{"formula": "ZrS", "sg": "P63/mmc", "xc": "MACE-MPA-0 (machine-learned potential)", "formation energy [eV/atom]": -1.6}
{"formula": "CoNi5O8", "sg": "F-43m", "xc": "PBE+U", "formation energy [eV/atom]": -1.1}
{"formula": "SmCo4B", "sg": "P6/mmm", "xc": "PBE", "formation energy [eV/atom]": -0.3}
{"formula": "LiCu3In2", "sg": "P-3m1", "xc": "PBE", "formation energy [eV/atom]": 0.1}
{"formula": "Mn6IrPt", "sg": "P-6m2", "xc": "PBE", "formation energy [eV/atom]": -0.2}
{"formula": "SrGeF2I2", "sg": "R-3m", "xc": "rev-vdW-DF2", "formation energy [eV/atom]": -1.8}
{"formula": "NbTaC", "sg": "P3m1", "xc": "WC", "formation energy [eV/atom]": -0.6}
{"formula": "Ti8Mn2NiCu", "sg": "P4/mmm", "xc": "PBE", "formation energy [eV/atom]": -0.2}